r2SCAN, with independent particles gives Zn5Ni6Y3 (space group Immm, No. 71) a film's extinction coefficient k at 248 nm of 1.94 and a film's refractive index n at 248 nm of 1.35.
HSE06 predicts that SrNaAs (space group P-62m, No. 189) has a calculated least direct gap of 1.61 eV.
r2SCAN predicts that Hg8Pr3 (space group R-3m, No. 166) has a formation energy of -0.49 eV/atom.
r2SCAN predicts that Ca4Ir6O19 (space group I23) has a formation energy of -1.52 eV/atom.
r2SCAN predicts that Al2Ag2SeS3 (space group C2, No. 5) has a formation energy of -0.87 eV/atom.
HSE06 gives UCa3N4 (space group I4/mmm, No. 139) a calculated least direct gap of 2.61 eV.
r2SCAN predicts that the (201) surface of V4C3 (space group Cmmm, No. 65) has a surface energy of 1.82 J/m2.
self-consistent phonons (a learned potential corrected by r2SCAN, on DFT's structure as the potential relaxed it when warm) predicts that In3Te2 (space group R-3m, No. 166) (temperature: 300) has a temperature from which it is stable by SCPH in a potential corrected to r2SCAN of 0.0 K and an anharmonicity σ, without zero-point motion, at 300 K by SCPH in a potential corrected to r2SCAN of 0.37.
r2SCAN+rVV10 gives the (111) surface of β-AuTi3 (space group Pm-3n, No. 223) a surface energy of 2.44 J/m2.
r2SCAN, with a whole hole gives TaLiO2 (space group P63/mmc, No. 194) (element: O, hole: whole) a first inflection of the O K edge with a whole hole of 533.1 eV, a first peak of the O K edge with a whole hole of 533.7 eV, a cross-section at the first peak of the O K edge with a whole hole of 1.453 Mb and a tallest peak of the O K edge with a whole hole of 533.7 eV.
r2SCAN gives W2ZnCuO8 (space group P-1, No. 2) (remark: without LO-TO splitting) a highest zone-center phonon of 905 cm-1.
r2SCAN predicts that PdPr2Si3 (space group P6/mmm, No. 191) (remark: 4f levels left out) has a calculated band gap of 0.00 eV.
r2SCAN predicts that CaNi2Zn3 (space group P6/mmm) has a volume of 15.4 Å³/atom.
r2SCAN gives Pd5Sc6 (space group Immm, No. 71) a bulk modulus of 101 GPa.
Meep, on r2SCAN+rVV10 predicts that Hg4Te3S (space group Pmn21, No. 31) has a wire-grid extinction ratio at 248 nm of 22.0 dB and a wire-grid transmittance at 248 nm of 49 %.
r2SCAN gives RhSrP (space group P213, No. 198) (wavelength: 633, thickness: 10) a yellowness b* of 3, a chroma C* of 4, a share of sunlight that a flat surface absorbs of 49 %, a transmittance of daylight through a film 10 nm thick of 28 %, a width of the hyperbolic range of photon energy of 0.00 eV and a contrast of the reflectance between polarisations at 633 nm of 0 points.
r2SCAN gives defect chalcopyrite zinc gallium telluride an electronic permittivity by r2SCAN of 8.93.
r2SCAN, Reuss's bound at 300 K predicts that Al2Zn (space group P-3m1, No. 164) has a Reuss bulk modulus at 300 K by r2SCAN of 83.1 GPa.
linear response in r2SCAN predicts that In3Y2 (space group Fdd2, No. 43) has an electron-phonon coupling λ in r2SCAN, with any correction for spin-orbit coupling of 0.44.
r2SCAN predicts that IrSc3Si3 (space group C2/m, No. 12) has a magnetic moment of 0.00 μB/atom.
r2SCAN gives the (001) surface of Tm2Te4O11 (space group C2/c, No. 15) (remark: 4f levels left out) an ionization potential of 5.66 eV.
HSE06+D3 predicts that tungsten(IV) telluride (space group R3m, No. 160) has a magnetic moment of 0.00 μB/atom.
HSE06 predicts that Pr2W3O12 (space group C2/c) (remark: 4f levels left out) has a calculated band gap of 5.32 eV.
r2SCAN predicts that ZrFe3 (space group Pm-3m) has a magnetic moment of 1.45 μB/atom.